First-principles data

| compound | space group | theory | remark | result |
|---|---|---|---|---|
| (310) cubic NTi3Zn2 surface | P4_132, no. 213 | r²SCAN+rVV10 | - | surface energy 2.4 J/m² |
| wurtsalt N2ZnZr | - | a search for surface states (r²SCAN) | a learned potential puts a cut that couldn't be used 0.15 J/m² lower | calculated semilocal surface band gap 2.38 eV |
| Ho2Co2Ga | Immm | r2SCAN | - | volume 18 Å³ per atom |
| orthorhombic AsHfTi | Pnma, no. 62 | r2SCAN | - | volume 17 Å³ per atom |